Simulation summary

- Al2SiSe (I-42d, tetragonal): DFT-PBEsol C13 47.82 GPa, C33 95.08 GPa, C44 39.61 GPa, Poisson's ratio (Hill) 0.288, isotropic aggregate VP 6.043 km s⁻¹, vt (polycrystal) 3.300 km s⁻¹
- Zr2IrNi3Si4 (P-4m2, tetragonal), neutral Ir vacancy (VIr), 40-atom host supercell: DFT-HSE06 near-Fermi-level density of states (DOS, window half-width ≈ 0.4 eV) 0.264 states/eV per atom
- Cr6SnSi (Pm-3, cubic): DFT-r2SCAN density 7.653 g/cm^3
- Lu2Cu2SrPbSe6 (Amm2, orthorhombic): DFT-PBEsol electron effective mass 0.58 m0
- Rb4In4Po3Te (Cm): DFT-HSE06 (remark: doubtful: it includes the strain energy of another functional's geometry) energy relative to the composition-weighted average of RbInPo and RbInTe in their Cmcm forms 1.198 meV/atom
- IrPdZnSn (I-4m2, tetragonal), neutral Zn antisite on the Ir site (ZnIr), vs. pure elements, 32 atoms/cell: DFT-HSE06 (remark: doubtful: it includes the strain energy of another functional's geometry) defect formation energy 1.4 eV
- Nb5CrRuPd (Pmm2, orthorhombic): PET-OMat-S (machine-learned potential) B0 195 GPa
- (010)-oriented TlF3 surface (Pnma, orthorhombic), 10.6 Å thick film: DFT-r2SCAN ionization energy 10.1 eV
- HfTi3Ga2 (Pmc21, orthorhombic), neutral Ti self-interstitial (Ti_i), 24-atom host supercell: HISS near-Fermi-level density of states (DOS, window half-width ≈ 0.4 eV) 0.545 states/eV per atom
- (100)-oriented ScGeTaO6 surface (P42nm, tetragonal), 9.3 Å thick film: rVV10 ionization energy 7.9 eV
- MgB4 (Pnma, orthorhombic), Pd-for-Mg substitution (PdMg), substituted fraction x = 1/8: OFR2 (remark: doubtful: it includes the strain energy of another functional's geometry) energy of substitution 1.9 eV
- HgGaTeI, neutral Ga-on-Te antisite in a sheet, 36-atom cell: BLYP (remark: doubtful) electron work function 4.8 eV
- HfNb2B4 (Immm, orthorhombic), Ga-for-B substitution (GaB) (9-fold site), substituted fraction x = 1/20: r2SCAN+SOC energy of substitution 2.4 eV
- Ag2HgSnS3Se (Cm, monoclinic), P-for-S substitution (PS) (site 1 of 2), substituted fraction x = 1/12: r2SCAN+D3(BJ)-ATM total magnetic moment per cell 0.990 μB, maximum spin magnetic moment on a single atom 0.288 μB
- SrCu2As2, (100)-cut slab, thickness ≈ 11 Å, indices referred to the ordered cell: DFT-HSE06 calculated band-gap energy 0.0 eV
- (100)-oriented Pb3SnSe4 surface (I4/mmm, tetragonal), 6.1 Å thick film: DFT-r2SCAN surface energy per unit area 0.1 J m⁻²